Simulation summary

PBEsol run on Sc2SnTe4, two-dimensional (2D) nanosheet finished: theoretical band gap = 0.5 eV
PBE run on trigonal C5Si3 (P3m1) finished: theoretical band gap = 0.0 eV
GW (G0W0 from PBE) run on rhombohedral Sb2Se2Te (R-3m), -1.5% uniaxial strain parallel to [1-100] finished: theoretical band gap = 0.3 eV
PBE run on K6ZnTe4 (P63mc) finished: theoretical band gap = 1.6 eV
r2SCAN run on orthorhombic SnPbSSe (Pmm2), +2.4% shear, axes [100] and [010] finished: theoretical band gap = 0.0 eV
r2SCAN run on KAuC2N2 (R-3) finished: theoretical band gap = 2.9 eV
PBEsol run on rhombohedral FeCl2 (iron dichloride) (R-3m), biaxially strained by +1.5% in the (0001) plane, cell otherwise fixed finished: theoretical band gap = 0.0 eV
GW (G0W0 from PBE) run on tetragonal AlInP2 (P-4m2) finished: theoretical band gap = 2.2 eV; vs observed: Al0.5In0.5P (alloy, F-43m): smallest direct gap 2.61 eV (film, 6e+17 carriers per cm³, p-type cladding layer in laser structure, photoreflectance)